Simulation summary

## wurtzite GaN (P63mc), Sc on Ga's site next to Zn on Ga's site, charge 0, spin 1/2, about Cs symmetry, nucleus: Ga with 4 N at 1.94 to 1.95 Å, 4.43 Å from the atom with the most spin, mean of 2 alike
DD-PBE0 on HSE06 geometries results
remark: the sign means little, as η is near 1
quadrupole coupling eQVzz/h of ⁶⁹Ga: -2.53 MHz